Simulation summary

formula & symmetry & method & result \\
\hline
Na₅AgTe₃ & P3m1, No. 156 & DFT (PBEsol) & atomic volume 29.7 Å^3/atom \\
Ti₂AlO & P6₃/mmc, No. 194 & DFT (PBEsol) & superconducting coherence length in the clean limit 41 nm; electron–phonon coupling constant times mean square phonon energy 648 meV²; spread of SC gap Δ(k) over the FS 37 %; clean-limit London penetration depth 89 nm; Allen–Dynes logarithmic average frequency 26.0 meV \\